Simulation summary

formula & space group & case & method & incompressibility [GPa] \\
\hline
orthorhombic Ti4SnN2 & Cmcm, #63 & - & PET-OMAD-S (machine-learned potential) & 174 \\
hexagonal Sc3NiGa3Ge2 & P-62m, #189 & - & MACE-MPA-0 (machine-learned potential) & 94 \\
LuRu & Pm-3m & - & PET-OMat-S (machine-learned potential) & 123 \\
rhombohedral Ca3Sc4O9 & R3, #146 & - & SevenNet-0+D3(BJ) (machine-learned potential) & 139 \\
tetragonal MnNiZn2 & I4/mmm, #139 & under 3 GPa & DFT (PBEsol) & 160 \\
Cu2SnO4 & C2/m & - & MACE-MPA-0 (machine-learned potential) & 85 \\
tetragonal Sc2Ag2Cu2MgIn & P-4m2, #115 & - & DFT (PBEsol) & 95 \\
orthorhombic LaVO3 & Imma, #74 & - & DFT (PBEsol) & 189 \\